First-principles data

formula & symmetry & functional & result \\
\hline
FeNiPd4 & Cmmm & DFT (r2SCAN) & elastic constant C$_{44}$ 102 GPa; elastic constant C$_{55}$ 87.2 GPa; elastic constant C$_{66}$ 98.7 GPa \\
intermetallic Sc$_{5}$IrAu$_{2}$ & No. 55 & DFT (r2SCAN) & elastic constant C$_{11}$ 87.9 GPa; elastic constant C$_{12}$ 77.0 GPa; elastic constant C$_{13}$ 79.4 GPa; elastic constant C$_{22}$ 158 GPa; elastic constant C$_{23}$ 80.8 GPa; elastic constant C$_{33}$ 171 GPa \\
SrAg$_{2}$F$_{6}$ (strontium silver fluoride) & No. 11 & DFT (r2SCAN) & elastic constant C$_{44}$ 20.3 GPa; elastic constant C$_{55}$ 22.4 GPa; elastic constant C$_{66}$ 26.0 GPa; elastic constant C$_{15}$ 2.0 GPa; elastic constant C$_{25}$ -4.3 GPa; elastic constant C$_{35}$ -3.0 GPa \\
intermetallic RhPdPt & No. 156 & DFT (r2SCAN) & elastic constant C$_{11}$ 348 GPa; elastic constant C$_{12}$ 142 GPa; elastic constant C$_{13}$ 126 GPa; elastic constant C$_{33}$ 354 GPa; elastic constant C$_{44}$ 72.7 GPa; elastic constant C$_{14}$ -27.3 GPa \\
C12H13CdCl2N5 & P-1 & r2SCAN+rVV10 & elastic constant C$_{24}$ -2.6 GPa; elastic constant C$_{25}$ -0.2 GPa; elastic constant C$_{26}$ -6.1 GPa; elastic constant C$_{34}$ -5.7 GPa; elastic constant C$_{35}$ 1.8 GPa; elastic constant C$_{36}$ 0.5 GPa \\
BaSrAuN (barium strontium gold nitride) & No. 63 & r2SCAN+rVV10 & elastic constant C$_{11}$ 78.3 GPa; elastic constant C$_{12}$ 29.5 GPa; elastic constant C$_{13}$ 31.2 GPa; elastic constant C$_{22}$ 81.9 GPa; elastic constant C$_{23}$ 34.2 GPa; elastic constant C$_{33}$ 93.6 GPa \\
Y$_{2}$Cr$_{2}$O$_{7}$ (yttrium chromium oxide) & No. 88 & r2SCAN+U & elastic constant C$_{16}$ 6.6 GPa \\
double perovskite Sr$_{2}$ErMoO$_{6}$ & - & r2SCAN+U & elastic constant C$_{11}$ 235 GPa; elastic constant C$_{12}$ 126 GPa; elastic constant C$_{13}$ 102 GPa; elastic constant C$_{22}$ 227 GPa; elastic constant C$_{23}$ 89.5 GPa; elastic constant C$_{33}$ 250 GPa \\